{"formula": "monoclinic RbCuIrBr₆", "sg": "#5", "case": "Mössbauer signal from 193Ir nuclei", "xc": "r2SCAN+rVV10", "isomer shift at Ir nuclei with respect to a metallic Ir absorber [mm/s]": -1.80}
{"formula": "CeThIr2P2", "sg": "P-3m1", "case": "193Ir Mössbauer spectrum", "xc": "r²SCAN", "isomer shift at Ir nuclei with respect to a metallic Ir absorber [mm/s]": 0.64}
{"formula": "tetragonal LaIrC", "sg": "#131", "case": "Mössbauer signal from 193Ir nuclei", "xc": "r²SCAN", "isomer shift at Ir nuclei with respect to a metallic Ir absorber [mm/s]": 1.83}
{"formula": "Sr2Ir2O7", "sg": "Fd-3m", "case": "193Ir Mössbauer spectrum", "xc": "r²SCAN", "isomer shift at Ir nuclei with respect to a metallic Ir absorber [mm/s]": -0.51}
{"formula": "tetragonal YNiIr₂B", "sg": "#123", "case": "Mössbauer signal from 193Ir nuclei", "xc": "r²SCAN", "isomer shift at Ir nuclei with respect to a metallic Ir absorber [mm/s]": 0.00}
{"formula": "cubic Rb₂KIrH₆", "sg": "#225", "case": "Mössbauer signal from 193Ir nuclei", "xc": "r²SCAN", "isomer shift at Ir nuclei with respect to a metallic Ir absorber [mm/s]": -0.03, "quadrupolar splitting for Ir [mm/s]": 0.00}
{"formula": "orthorhombic IrIn₂Sn", "sg": "#63", "case": "Mössbauer signal from 193Ir nuclei", "xc": "r²SCAN", "isomer shift at Ir nuclei with respect to a metallic Ir absorber [mm/s]": -0.57}
{"formula": "hexagonal ZrIr₃B₂", "sg": "#191", "case": "Mössbauer signal from 193Ir nuclei", "xc": "r²SCAN", "isomer shift at Ir nuclei with respect to a metallic Ir absorber [mm/s]": 0.01}